compound & symmetry & case & method & result \\
\hline
ReO3-type tungstic oxide & - & +3.6% (111) biaxial strain & DFT-r2SCAN & strain-induced change in total energy 34.68 meV per atom; average in-plane normal stress (+ tensile, − compressive) 11.18 GPa \\
Cd4S3Te & Cm & uniaxial strain ∥ [100]: -1% & DFT-PBEsol & strain-induced change in total energy 0.369 meV per atom; σ (uniaxial, tension positive) -0.437 GPa \\
Al3PAs2 & I-4m2 & +1.6% (110) biaxial strain & DFT-PBEsol & strain-induced change in total energy 3.784 meV per atom; average in-plane normal stress (+ tensile, − compressive) 1.718 GPa \\
AlCdSbSe & R3m & -1% (0001) biaxial strain & MACE-MPA-0+D3(BJ) (machine-learned potential) & strain-induced change in total energy 1.563 meV per atom; average in-plane normal stress (+ tensile, − compressive) -0.894 GPa \\
RbCdSbBr3Cl3 & P1 & +1.6% uniaxial strain along [100] & DFT-PBEsol & strain-induced change in total energy 0.348 meV per atom; σ (uniaxial, tension positive) 0.201 GPa \\
Hf2ZrCaO7 & C2 & -1% (001) biaxial strain & DFT-PBEsol & strain-induced change in total energy 1.811 meV per atom; average in-plane normal stress (+ tensile, − compressive) -1.919 GPa \\
kotulskite (palladium monotelluride) & P63/mmc & uniaxial [0001] strain of -2.25%, laterally clamped & PET-OMat-S (machine-learned potential) & strain-induced change in total energy 4.760 meV per atom; σ (uniaxial, tension positive) -3.207 GPa \\
Ga3Ir3TiHf2Mg3 & Imm2 & +2.4% (001) biaxial strain & DFT-PBEsol & strain-induced change in total energy 5.791 meV per atom; average in-plane normal stress (+ tensile, − compressive) 2.582 GPa \\